Simulation summary

gas-phase reaction Al(tfac)3 → Al(tfac)2 + tfac, tfac: trifluoroacetylacetonato by ωB97M-V//PBE0-D3(BJ) (remark: not checked against measurements; the program warned about an electronic state) -> BDE at 298 K 465.1 kJ/mol, G(products) − G(reactants) at 298 K and 1 bar 400 kJ/mol, G(products) − G(reactants) at 500 K and 1 bar 352 kJ/mol, G(products) − G(reactants) at 700 K and 1 bar 304 kJ/mol
otherwise H-covered 4H-SiC(000-1) with bilayer steps, band of the antisymmetric Si-H stretch of SiH3 bonded to Si (one mode per cell) at the reacting site after the step SiH4(g) → SiH3* + H* (at an atom of a step's edge and the lower terrace's nearest (bare Si and bare C); with very narrow terraces), 2.6 nm² cell by r²SCAN+rVV10 (remark: not checked against measurements; the product may have lower forms) -> IR intensity per cell with the field normal to the surface 0.0 km/mol
gaseous HfOI, name: iodooxohafnium by ωB97M-V//ωB97X-D3(BJ) -> E(cation, optimized) − E(cation, neutral geometry) -0.07 eV, energy change of the anion on relaxation from the neutral geometry -0.14 eV
a-Al₂O₃ with an OH site density of 7.2 sites/nm², reaction Mo(CO)6 → Mo(CO)5* + CO at a full inhibitor layer of ethanethiol (bound by EtSH + OH* → C2H5S* + H2O; 4.5 per nm²), less one molecule per cell,, in-plane cell area 1.11 nm² by r²SCAN+rVV10 (remark: not checked against measurements; one patch of a glass that a learned potential made; the slab has a lower form) -> ΔE‡ relative to the separated reactants 0.51 eV, energy barrier with respect to the adsorbed state 1.20 eV, reaction energy to the adsorbed products, relative to the separated reactants 0.26 eV, overall energy change of reaction from isolated reactants to isolated products 0.26 eV